Simulation summary

* MnAl2I6Br2 (C2/m): r2SCAN+U+rVV10 Vzz(Mn) 1.71 ×10²¹ V/m², EFG asymmetry parameter η at the Mn site 0.01, magnitude of CQ(Mn) 13.7 MHz, max. NQR freq. (Mn) 4.10 MHz, Vzz(Al) -1.37 ×10²¹ V/m², EFG asymmetry parameter η at the Al site 0.26
* cubic perovskite RbPbF3 (Pm-3m): r²SCAN Vzz(Rb) 0.00 ×10²¹ V/m², Vzz(Pb) 0.00 ×10²¹ V/m², Vzz(F) 3.27 ×10²¹ V/m², EFG asymmetry parameter η at the F site 0.00
* O1 Se2 Sn1 Y1 (P4/nmm): r2SCAN+rVV10 Vzz(Y) 7.28 ×10²¹ V/m², EFG asymmetry parameter η at the Y site 0.00, Vzz(Sn) -13.2 ×10²¹ V/m², EFG asymmetry parameter η at the Sn site 0.00, Vzz(O) 1.38 ×10²¹ V/m², EFG asymmetry parameter η at the O site 0.00
* Sc6Sb3AsSe2 (C2/m): r²SCAN Vzz(As) -0.84 ×10²¹ V/m², EFG asymmetry parameter η at the As site 0.09, magnitude of CQ(As) 6.33 MHz, max. NQR freq. (As) 3.17 MHz, Vzz(Se) -2.11 ×10²¹ V/m², EFG asymmetry parameter η at the Se site 0.02
* Cl3 H1 Ra1 (P2_1/c): r2SCAN+rVV10 Vzz(Ra) -19.6 ×10²¹ V/m², EFG asymmetry parameter η at the Ra site 0.82, Vzz(H) 1.11 ×10²¹ V/m², EFG asymmetry parameter η at the H site 0.06, magnitude of CQ(H) 0.077 MHz, max. NQR freq. (H) 0.059 MHz
* B2 Ba1 O6 Ru1 (R-3c): r²SCAN Vzz(Ba) -6.15 ×10²¹ V/m², EFG asymmetry parameter η at the Ba site 0.00, magnitude of CQ(Ba) 35.1 MHz, max. NQR freq. (Ba) 17.5 MHz, Vzz(Ru) -21.0 ×10²¹ V/m², EFG asymmetry parameter η at the Ru site 0.00
* YbNiB4 (Pbam): r²SCAN Vzz(Ni) 4.14 ×10²¹ V/m², EFG asymmetry parameter η at the Ni site 0.22, magnitude of CQ(Ni) 16.2 MHz, max. NQR freq. (Ni) 8.18 MHz
* Au1 Ga3 Ge4 Sr2 (P-4m2): r²SCAN Vzz(Sr) 1.12 ×10²¹ V/m², EFG asymmetry parameter η at the Sr site 0.57, magnitude of CQ(Sr) 8.24 MHz, max. NQR freq. (Sr) 1.34 MHz